Computed values

Task: estimate the HSE06 on r2SCAN geometries result for a hydroxyl's O at interstitial H (charge +1) in amorphous In-Zn-O with In:Zn = 1:1 (remark: such values missed their lab check; a learned potential made the glass; some sites aren't minima in HSE06; some sites include a lasting rearrangement of the glass).
Answer: size of the quadrupole coupling C_Q of ¹⁷O (mean over the 6 sites where it's bonded to 1 In and 2 Zn) 5.37 MHz and size of the quadrupole coupling C_Q of ¹⁷O (mean over the 4 sites where it's bonded to 3 Zn) 4.21 MHz

Q: What does LAK on r2SCAN geometries give for a Ga atom (bonded to 5 O at 1.91 to 1.99 Å) in amorphous In-Ga-Zn-O (In:Ga:Zn = 4:1:1) (pristine structure from quench run 5) (remark: such values missed their lab check; a learned potential made the glass)?
A: The quadrupole coupling C_Q of ⁷¹Ga is 9.8 MHz.

Q: What does r2SCAN with HSE06 band edges give for interstitial K in cubic BAs (F-43m) (in the growth that favours it most, with chemical potentials relative to the elements of -1.74 eV for K) (remark: a lower state may be missing; not checked against measurements)?
A: The formation energy with Fermi level at valence band top (charge +1) is 10.12 eV and the formation energy with Fermi level in mid gap is 11.03 eV.

Q: What does LAK on r2SCAN geometries give for an O atom (bonded to 3 In; 3.11 Å from the defect) at an O vacancy holding two H (charge +2; as one H on metal and a hydroxyl; the missing O was bonded to 2 In and 1 Ga; nearest metals Ga at 1.8 Å, In at 2.3 Å, In at 2.4 Å, Zn at 3.4 Å and Zn at 3.7 Å) in amorphous In-Ga-Zn-O (In:Ga:Zn = 5:1:6) (remark: such values missed their lab check; a learned potential made the glass)?
A: The quadrupole coupling C_Q of ¹⁷O is 4.85 MHz.

Task: estimate the HISS result for a V_{O}-Mg_{Hf} pair in monoclinic HfO2 (P21/c, monoclinic) (O site type: 3 × Hf at mean 2.08 Å, spin polarization 1 μB at q = +1 and 0 μB at q = 0) (remark: one charge is never the lowest (negative U); the host also self-traps holes; such barriers missed their lab check, and real ones can be far lower).
Answer: classical capture barrier from the configuration-coordinate curves (hole capture at charge 0) 0.01 eV and Marcus capture barrier (hole capture at charge 0) 0.01 eV

Task: estimate the HSE06//r2SCAN+rVV10 result for clean Si0.5Ge0.5(100)-p(2×2) with asymmetric dimers after uptake of 0.8 O/nm² (surface area of 1.23 nm² per cell) (remark: a rebuilt layer, which a real surface needn't reach; one random arrangement of the alloy; r2SCAN+rVV10 missed its lab check on level shifts).
Answer: highest occupied level of the slab's upper half (relative to vacuum) -5.44 eV and lowest unoccupied level of the slab's upper half (relative to vacuum) -4.41 eV

Task: estimate the LAK on r2SCAN geometries result for a Zn atom (bonded to 4 O; 3.83 Å from the defect) at an O vacancy (charge 0; the missing O was bonded to 2 Ga and 2 Zn; nearest metals Ga at 1.5 Å, Zn at 1.5 Å, Ga at 1.9 Å, Zn at 2.9 Å and Ga at 3.5 Å) in amorphous Ga-Zn-O with Ga:Zn = 1:2 (remark: such values missed their lab check; a learned potential made the glass).
Answer: quadrupole coupling C_Q of ⁶⁷Zn 17.0 MHz

Q: What does ωB97M-V//r2SCAN+rVV10 give for the reaction Sn(HCOO)3* + F* → Sn vacancy + SnF(HCOO)3(g) at a top Sn atom (originally bonded to 6 F) on SnF4(001) (1.65 nm² cell) (remark: not checked against measurements)?
A: The desorption energy of the etch product is 3.73 eV.

Task: estimate the HISS result for a F_{i}-Mg_{Si} pair in 4H-CSi (Si(k) site, total magnetization 2 μ_B (q = +1) and 1 μ_B (q = 0)) (remark: the spin is unsure; this method missed its lab check).
Answer: transition level above valence band (+1/0) 0.73 eV and transition level below conduction band (+1/0) 2.95 eV

Task: estimate the r2SCAN on r2SCAN+rVV10 geometries result for La substituting for Al at the 180° domain wall on (10-10) in wurtzite AlN (zigzag inversion domain wall IDB*, defect charge 0, one defect in every 185 Å² of wall plane, wall held planar throughout its motion) (remark: not checked against measurements).
Answer: barrier for the same area of wall without the defect 6.017 eV

Q: What does PBEsol at r2SCAN's lattice give for N on O's site in hexagonal La2O3 (P-3m1) (charge +4, at a 4-fold site of O, C1 but nearly Cs symmetry, local vibrational mode: the highest of 3) (remark: its lab check passed, but had no case like this)?
A: The harmonic wavenumber is 1060 cm-1.

Task: estimate the r²SCAN result for Ga at the Al site near the Al0.25Ga0.75N(0001) interface with Al2O3 on top (0.9 Å deep in a-Al2O3 on N-face Al0.25Ga0.75N (000-1), interface 2, 1 N + 3 O neighbours) (remark: one site in one model; one charge is only metastable; the glass itself may hold the carrier; the same calculation in HSE06 missed its lab check).
Answer: transition level above valence band of Al0.25Ga0.75N (+1/0) -0.88 eV

Task: estimate the r2SCAN+rVV10 result for the reaction Cu* + Br* + 2 CO(g) → Cu vacancy + CuBr(CO)2(g) at a top Cu atom (originally bonded to 3 Br) on CuBr(110) (1.78 nm² cell) (remark: not checked against measurements; the whole slab distorted, so it may not be the real surface).
Answer: overall reaction energy per atom removed 0.04 eV

Task: estimate the HSE result for H interstitial in 3:1:2 (In:Sn:Zn) amorphous In-Sn-Zn oxide (18 sites able to capture electrons sampled, EF − E_CBM = 0) (remark: a learned potential made the glass; not checked against measurements).
Answer: share of sites whose stable charge is +1 100 %

Task: estimate the r2SCAN+rVV10 result for the band of the rock of CH3 bonded to three Mo (mixed with the torsion of CH3 bonded to three Mo; the lower in wavenumber of 2 such; one mode per cell) at the reacting site before the step Me* + H* → CH4 (earlier: CH4 dissociates at a bond to H) on adsorbate-free Mo(110) (in-plane cell area of 1.1 nm²) (remark: such values missed their lab check in r2SCAN+rVV10).
Answer: harmonic wavenumber 451 cm-1 and harmonic wavenumber with D in place of H 326 cm-1

Task: estimate the LAK on r2SCAN geometries result for a Zn atom (neighbours O at 1.97, 2.00 and 2.02 Å; H at 1.69 Å; nearest metal Zn at 2.91 Å; 1.69 Å from the defect) at an O vacancy holding one H (charge -1; as H on metal; the missing O was bonded to 2 Ga and 2 Zn; nearest metals Ga at 1.8 Å, Zn at 2.1 Å, Zn at 2.1 Å, Ga at 2.4 Å and Ga at 3.3 Å) in amorphous Ga-Zn-O with Ga:Zn = 2:1 (remark: such values missed their lab check; a learned potential made the glass; metals trap two of the electrons; includes a lasting rearrangement of the glass).
Answer: quadrupole coupling C_Q of ⁶⁷Zn -16.0 MHz and field-gradient asymmetry η 0.65

Task: estimate the GGA-PBEsol result for a V_{Be}-Na_{Be} pair in wurtzite BeO (in the lowest-energy configuration along its migration path) (remark: the pair may not be bound; not checked against measurements).
Answer: lowest principal value of the elastic dipole (positive if it expands the crystal) (charge -3, Fermi level at the valence band top) 11.2 eV, middle principal value of the elastic dipole (positive if it expands the crystal) (charge -3, Fermi level at the valence band top) 32.9 eV and highest principal value of the elastic dipole (positive if it expands the crystal) (charge -3, Fermi level at the valence band top) 33.4 eV

Q: What does HSE06 ΔSCF on r2SCAN geometries give for an O atom (neighbours Ga at 1.81 Å (which has 4 O), In at 2.05 Å (6 O), In at 2.08 Å (6 O); 3.52 Å from the defect) at an O vacancy (charge +2; the missing O was bonded to 2 In and 1 Ga; nearest metals Ga at 1.9 Å, In at 2.5 Å, In at 2.8 Å, In at 3.2 Å and In at 3.6 Å) in amorphous In-Ga-O with In:Ga = 2:1 (remark: not checked against measurements; a learned potential made the glass; includes a lasting rearrangement of the glass; without the cell's charged background, about 0.2 eV higher per unit of positive charge)?
A: The core-level O 1s binding-energy shift (relative to its element's mean in the defect-free film) is -0.32 eV.

Q: What does r2SCAN+rVV10 give for a loss peak (mostly the antisymmetric Si-O stretch of O bonded to two Si) in the infrared difference spectrum (after less before, reacting groups only, field normal to the surface, 20 cm-1 line width) of the step O-SiMe3* + SiH2Cl2 → O-SiH2Cl* + SiMe3Cl (earlier: SiMe3(NMe2) binds at O-H and loses NMe2 as HNMe2) on alpha-cristobalite SiO2 (101) surface carrying 4.9 × 10¹⁴ single silanols/cm² (in-plane cell area of 1.6 nm²) (remark: not checked against measurements; the product may have lower forms)?
A: The infrared intensity lost (per cell, as that of one line of the same height) is 310 km/mol.

Task: estimate the HSE06 on r2SCAN geometries result for MgZnO2 (Pmc21) with Ce on 6.25% of the Mg sites (1.3×10²¹ cm⁻³) (ordered alloy, periodic array of neutral dopants, at the undoped r2SCAN lattice, no spin-orbit coupling) (remark: not checked against measurements).
Answer: shift of the valence band edge on doping (aligned at the host's cores) -0.062 eV, spectral weight kept by the valence band edge 93 %, share of the valence band edge on Ce 0.2 %, shift of the conduction band edge on doping (aligned at the host's cores) -0.169 eV, spectral weight kept by the conduction band edge 95 % and share of the conduction band edge on Ce 2.5 %

Task: estimate the HSE06 on r2SCAN+rVV10 geometries result for a vdW bilayer of In2S3 with α-In2Se3-type layers stacked AcBbA BcCaB and their four-coordinate sides in contact (biaxial strain ε = +2%, site order: bottom to top, uppercase = anion) (remark: not checked against measurements; a layer's own planes slip at some shifts, so it may keep its form only by symmetry).
Answer: valence band maximum relative to the vacuum above (at 0.33 of the way from Γ to M) -7.774 eV, share of the valence band maximum on layer 1 from the bottom 100 %, share of the valence band maximum on layer 2 from the bottom 0.00 %, conduction band minimum relative to the vacuum above (at Γ) -6.038 eV, share of the conduction band minimum on layer 1 from the bottom 46 % and share of the conduction band minimum on layer 2 from the bottom 55 %

Task: estimate the r2SCAN+rVV10 result for the etch step COF2(g) → COF (on 1 Mg and 1 O) + F (on 2 Mg), with the surface's Mg-O parted (COF2 breaking its C-F bond) on MgO(100) (clean surface) (simulation cell of 1.41 nm²) (remark: not checked against measurements; a lower path may exist; the path starts from an adduct; the product is barely a minimum; the saddle covers only a later part of the step; the saddle covers only part of the step; the saddle may be that of another motion).
Answer: reverse barrier 0.01 eV

Q: What does r2SCAN-D4//ωB97X-D3(BJ) give for the process MgH(NiPr2)(g) + e⁻ → MgH(g) + NiPr2⁺(g, rearranged) + 2e⁻ (remark: not checked against measurements)?
A: The thermochemical threshold energy at 0 K is 7.58 eV.

Task: estimate the r2SCAN+rVV10//rev-vdW-DF2 result for the elementary step SiH3CH3* → SiH2CH3* + H* on the Ni/Si-terminated NiSi(111) surface precovered by 1.3 iPr-amd nm⁻² (1.54 nm² cell, iPr-amd: N,N'-diisopropylacetamidinate) (remark: the same calculation in rev-vdW-DF2 missed its lab check on clean surfaces' barriers; an adsorbed state may be short-lived; only an estimate, as no saddle converged).
Answer: activation barrier from the adsorbed reactant 0.08 eV